Computed values

binary-encounter-Bethe (BEB) theory on G0W0 levels//ωB97X-D3(BJ) run on gaseous ZrEtCl2, name: dichloro(ethyl)zirconium (remark: not checked against measurements) finished: total electron ionization cross section at 8 eV = 0.172 Å², total electron ionization cross section at 10 eV = 0.554 Å², total electron ionization cross section at 12 eV = 1.19 Å², total electron ionization cross section at 15 eV = 3.72 Å², total electron ionization cross section at 20 eV = 8.01 Å², total electron ionization cross section at 30 eV = 13.5 Å²
binary-encounter-Bethe (BEB) theory on G0W0 levels//ωB97X-D3(BJ) run on gaseous Mo(OMe)3, name: trimethoxomolybdenum (remark: not checked against measurements) finished: total electron ionization cross section at 8 eV = 0.0270 Å², total electron ionization cross section at 10 eV = 0.496 Å², total electron ionization cross section at 12 eV = 1.47 Å², total electron ionization cross section at 15 eV = 3.45 Å², total electron ionization cross section at 20 eV = 7.77 Å², total electron ionization cross section at 30 eV = 13.9 Å²
binary-encounter-Bethe (BEB) theory on G0W0 levels//ωB97X-D3(BJ) run on gaseous Re(NMe2), name: (dimethylamido)rhenium (remark: not checked against measurements) finished: total electron ionization cross section at 8 eV = 0.539 Å², total electron ionization cross section at 10 eV = 1.72 Å², total electron ionization cross section at 12 eV = 3.14 Å², total electron ionization cross section at 15 eV = 5.24 Å², total electron ionization cross section at 20 eV = 8.70 Å², total electron ionization cross section at 30 eV = 13.1 Å²
binary-encounter-Bethe (BEB) theory on Hartree-Fock orbitals with an ωB97M-V threshold run on gaseous Zr(NMe2)3(O2CH), name: tris(dimethylamido)(formato)zirconium (remark: not checked against measurements) finished: total electron ionization cross section at 8 eV = 0.0488 Å², total electron ionization cross section at 10 eV = 0.643 Å², total electron ionization cross section at 12 eV = 1.60 Å², total electron ionization cross section at 15 eV = 3.95 Å², total electron ionization cross section at 20 eV = 10.1 Å², total electron ionization cross section at 30 eV = 20.0 Å²
binary-encounter-Bethe (BEB) theory on G0W0 levels//ωB97X-D3(BJ) run on gaseous RhH(CO), name: carbonylhydridorhodium (remark: not checked against measurements) finished: total electron ionization cross section at 8 eV = 0.0145 Å², total electron ionization cross section at 10 eV = 0.536 Å², total electron ionization cross section at 12 eV = 1.40 Å², total electron ionization cross section at 15 eV = 2.74 Å², total electron ionization cross section at 20 eV = 4.94 Å², total electron ionization cross section at 30 eV = 7.88 Å²
binary-encounter-Bethe (BEB) theory on G0W0 levels//ωB97X-D3(BJ) run on gaseous Ti(SH), name: (sulfanyl)titanium (remark: not checked against measurements) finished: total electron ionization cross section at 8 eV = 0.262 Å², total electron ionization cross section at 10 eV = 1.07 Å², total electron ionization cross section at 12 eV = 2.33 Å², total electron ionization cross section at 15 eV = 4.06 Å², total electron ionization cross section at 20 eV = 6.23 Å², total electron ionization cross section at 30 eV = 8.62 Å²
binary-encounter-Bethe (BEB) theory on Hartree-Fock orbitals with an ωB97M-V threshold run on gaseous CoCp(PMe3), name: (cyclopentadienyl)(trimethylphosphine)cobalt (remark: not checked against measurements) finished: total electron ionization cross section at 8 eV = 0.334 Å², total electron ionization cross section at 10 eV = 1.27 Å², total electron ionization cross section at 12 eV = 2.35 Å², total electron ionization cross section at 15 eV = 4.44 Å², total electron ionization cross section at 20 eV = 9.52 Å², total electron ionization cross section at 30 eV = 17.5 Å²
binary-encounter-Bethe (BEB) theory on G0W0 levels//ωB97X-D3(BJ) run on gaseous W(OMe)4, name: tetramethoxotungsten (remark: not checked against measurements) finished: total electron ionization cross section at 8 eV = 0.415 Å², total electron ionization cross section at 10 eV = 1.03 Å², total electron ionization cross section at 12 eV = 2.15 Å², total electron ionization cross section at 15 eV = 4.59 Å², total electron ionization cross section at 20 eV = 9.90 Å², total electron ionization cross section at 30 eV = 17.6 Å²
binary-encounter-Bethe (BEB) theory on G0W0 levels//ωB97X-D3(BJ) run on gaseous ScMe, name: methylscandium (remark: not checked against measurements; spin-contaminated) finished: total electron ionization cross section at 8 eV = 0.885 Å², total electron ionization cross section at 10 eV = 1.82 Å², total electron ionization cross section at 12 eV = 2.77 Å², total electron ionization cross section at 15 eV = 4.09 Å², total electron ionization cross section at 20 eV = 5.94 Å², total electron ionization cross section at 30 eV = 7.97 Å²
binary-encounter-Bethe (BEB) theory on Hartree-Fock orbitals with an ωB97M-V threshold run on gaseous Mo(C2Me2)(CO)5, name: (2-butyne)pentacarbonylmolybdenum (remark: not checked against measurements) finished: total electron ionization cross section at 8 eV = 0.144 Å², total electron ionization cross section at 10 eV = 1.08 Å², total electron ionization cross section at 12 eV = 2.21 Å², total electron ionization cross section at 15 eV = 4.05 Å², total electron ionization cross section at 20 eV = 8.22 Å², total electron ionization cross section at 30 eV = 16.6 Å²
binary-encounter-Bethe (BEB) theory on G0W0 levels//ωB97X-D3(BJ) run on gaseous TaMe3, name: trimethyltantalum (remark: not checked against measurements; a ground state's spin is unsure; spin-contaminated) finished: total electron ionization cross section at 8 eV = 0.816 Å², total electron ionization cross section at 10 eV = 1.62 Å², total electron ionization cross section at 12 eV = 2.84 Å², total electron ionization cross section at 15 eV = 4.97 Å², total electron ionization cross section at 20 eV = 8.89 Å², total electron ionization cross section at 30 eV = 13.7 Å²
binary-encounter-Bethe (BEB) theory on G0W0 levels//ωB97X-D3(BJ) run on gaseous WCp(CO), name: carbonyl(cyclopentadienyl)tungsten (remark: not checked against measurements; a ground state's spin is unsure) finished: total electron ionization cross section at 8 eV = 0.234 Å², total electron ionization cross section at 10 eV = 1.37 Å², total electron ionization cross section at 12 eV = 2.85 Å², total electron ionization cross section at 15 eV = 5.14 Å², total electron ionization cross section at 20 eV = 9.54 Å², total electron ionization cross section at 30 eV = 15.7 Å²